Simulation summary

r2SCAN meta-GGA gives the recoil ejection of F from the surface of p(2×2)-reconstructed Ge(100) slab (initially adsorbate-free, tilted dimers) with F added at a surface density of 3.1 nm⁻² (F recoil perpendicular to and away from the surface, outermost site, 1 F–Ge surface bond, cell area 1.28 nm², 0 K) (remark: Bader's method divides the host's own bonds unreliably) a mean Bader charge on the bonded Ge neighbors before the kick of 0.63 e.